First-principles data

r²SCAN+rVV10 with HSE06 band edges run on RuAl(110) on a fluorite-type CdF2(111) substrate finished: electron barrier height = 0.35 eV
r²SCAN+rVV10 run on cubic HfW2(100) deposited on orthorhombic HfSi2(010) finished: ideal work of separation = 5.31 J/m^2, shortest interatomic distance across the interface = 2.56 angstrom, ΔΦ (HfW2 relative to HfSi2) = -1.22 eV
r²SCAN+rVV10 with HSE06 band edges run on P4/mbm Ta3B2(100) on P-4m2 InGaAs2(100) [zincblende (110)] (remark: this method failed a lab check: a barrier's change between two metals on one substrate) finished: electron barrier height = -0.20 eV, hole barrier height = 0.76 eV
r²SCAN+rVV10 with HSE06 band edges run on Ag(111) on LiTaO3(10−10) (lithium niobate structure) finished: electron barrier height = 1.64 eV